Simulation summary

At the r2SCAN meta-GGA level, Nb9O(03-31) in P-3m1 shows a surface energy per unit area of 2.18 J/m².
At the r2SCAN meta-GGA level, BeZnPo2(001) in I-42d shows a surface energy per unit area of 0.42 J/m².
According to r2SCAN meta-GGA, Cd2PI(101) in I-42d has a surface energy per unit area of 0.29 J/m².
According to r2SCAN+U+rVV10, NiMo2O7(001) in P-1 has a surface energy per unit area of 0.33 J/m².
At the r2SCAN meta-GGA level, Re3MnGa2Al2Si4(100) in P4mm (spin polarization neglected) shows a surface energy per unit area of 2.48 J/m².
At the r2SCAN meta-GGA level, Sc2WAl3(112) in Cmcm shows a surface energy per unit area of 1.80 J/m².
According to r2SCAN+rVV10, the (10-10) surface of LaZn3P3 in P63/mmc has a surface energy per unit area of 0.81 J/m².
According to r2SCAN meta-GGA, the (010) surface of SrAu2SnSe4 in C2221 has a surface energy per unit area of 0.30 J/m².
At the r2SCAN meta-GGA level, the (100) surface of alpha-SnS in Pnma shows a surface energy per unit area of 0.12 J/m².
According to r2SCAN+rVV10, NiAsSe(001) in Pmn21 (spin polarization neglected) has a surface energy per unit area of 0.82 J/m².
According to r2SCAN+rVV10, Ca6Bi2S3(021) in C2/m has a surface energy per unit area of 0.57 J/m².
According to r2SCAN+rVV10, the (150) surface of Ga2AlN3 in Cmc21 has a surface energy per unit area of 2.33 J/m².
According to r2SCAN meta-GGA, the (103) surface of La4Ga2O in I4/mmm has a surface energy per unit area of 0.79 J/m².
According to r2SCAN+rVV10, a (100)-oriented surface of uzonite (As4S5) has a surface energy per unit area of 0.16 J/m².
According to r2SCAN meta-GGA, WNiB(101) in Pnma (spin polarization neglected) has a surface energy per unit area of 3.44 J/m².
At the r2SCAN meta-GGA level, La2InGe2(310) in P4/mbm shows a surface energy per unit area of 0.86 J/m².
At the r2SCAN meta-GGA level, Ta2MnAl3(11-20) in R-3m shows a surface energy per unit area of 2.17 J/m².
At the r2SCAN+rVV10 level, the (111) surface of RhPdZnIn in F-43m shows a surface energy per unit area of 1.72 J/m².
At the r2SCAN meta-GGA level, KBe4P3(10-17) in R-3m shows a surface energy per unit area of 0.46 J/m².
At the r2SCAN meta-GGA level, rutile GeO2(110) shows a surface energy per unit area of 1.20 J/m².
At the r2SCAN meta-GGA level, Ba4Y3F17(0001) in R-3 shows a surface energy per unit area of 0.48 J/m².
According to GGA-PBEsol, the (20-21) surface of BaScGa in P-62m has a surface energy per unit area of 0.66 J/m².
At the GGA-PBEsol level, PaVO5(031) in Pbcm shows a surface energy per unit area of 0.62 J/m².
According to r2SCAN meta-GGA, the (10-11) surface of Mg2Ni4Ir9Cu5 in R3m has a surface energy per unit area of 1.91 J/m².
According to r2SCAN meta-GGA, the (20-21) surface of Fe3GaSi2 in P6/mmm has a surface energy per unit area of 1.95 J/m².
At the r2SCAN meta-GGA level, Hf4N5(130) in I4/m shows a surface energy per unit area of 1.39 J/m².
At the r2SCAN meta-GGA level, the (111) surface of Rh3In6Te in Fmm2 shows a surface energy per unit area of 0.96 J/m².
According to r2SCAN meta-GGA, LiRh2O4(011) in Pmn21 has a surface energy per unit area of 1.19 J/m².
At the r2SCAN meta-GGA level, Ba2BiRuO6(10-10) in P63/mmc shows a surface energy per unit area of 0.60 J/m².
According to r2SCAN meta-GGA, La2Ni3(0001) in R-3m has a surface energy per unit area of 0.38 J/m².
According to GGA-PBEsol, TiNbMo(0001) in P3m1 has a surface energy per unit area of 2.51 J/m².
According to r2SCAN meta-GGA, Lu7AgGe4O20(10-2) in P1 has a surface energy per unit area of 1.02 J/m².